{"compound": "zirconium tantalum nickel silicide (ZrTa₂NiSi₄)", "space_group": "Pmm2", "system": "at a pressure of 3 GPa", "method": "PBEsol", "remark": "doubtful", "electronic density of states near the Fermi level (within about 0.2 eV) [states/eV per atom]": 0.365}